DFT results

BaZr4As6O24 [R-3]; r²SCAN (remark: without LO-TO splitting); highest-frequency Γ mode without LO–TO splitting 999 1/cm
NaNpO5C [Pmn2_1]; r²SCAN (remark: without LO-TO splitting); highest-frequency Γ mode without LO–TO splitting 1508 1/cm
PuBr3-type DyCl3; r2SCAN+rVV10 (remark: without LO-TO splitting); highest-frequency Γ mode without LO–TO splitting 283 1/cm
VMnMg6O8 [P4/mmm]; r2SCAN+U (remark: without LO-TO splitting); highest-frequency Γ mode without LO–TO splitting 631 1/cm
Cs2SiSe4 [C2/m]; r2SCAN+rVV10 (remark: without LO-TO splitting); highest-frequency Γ mode without LO–TO splitting 504 1/cm
Zn3MnSe4 [P-43m]; r²SCAN (remark: without LO-TO splitting); highest-frequency Γ mode without LO–TO splitting 254 1/cm
Ni2Ta4C [Fd-3m]; r²SCAN (remark: without LO-TO splitting); highest-frequency Γ mode without LO–TO splitting 704 1/cm
Bi2Ba3O8 [R-3m]; r²SCAN (remark: has imaginary modes; without LO-TO splitting); highest-frequency Γ mode without LO–TO splitting 685 1/cm
olivine-type Ca2SiS4; r²SCAN (remark: without LO-TO splitting); highest-frequency Γ mode without LO–TO splitting 539 1/cm
CdSO4·H2O [P2_1/c]; r²SCAN (remark: without LO-TO splitting); highest-frequency Γ mode without LO–TO splitting 3303 1/cm
Ru3PaBa4O12 [Cm]; r²SCAN (remark: has imaginary modes; without LO-TO splitting); highest-frequency Γ mode without LO–TO splitting 776 1/cm
BiSr2Ba2SbO [I4mm]; r2SCAN+rVV10 (remark: without LO-TO splitting); highest-frequency Γ mode without LO–TO splitting 256 1/cm
Au2CaSr4O8 [I4/mmm]; r²SCAN (remark: without LO-TO splitting); highest-frequency Γ mode without LO–TO splitting 586 1/cm
InHf2(PO4)3 [R-3c]; r²SCAN (remark: without LO-TO splitting); highest-frequency Γ mode without LO–TO splitting 1222 1/cm
AgZnGaSe3 [Cm]; r2SCAN+rVV10 (remark: without LO-TO splitting); highest-frequency Γ mode without LO–TO splitting 271 1/cm
LaZnF5 [C2/c]; r²SCAN (remark: without LO-TO splitting); highest-frequency Γ mode without LO–TO splitting 512 1/cm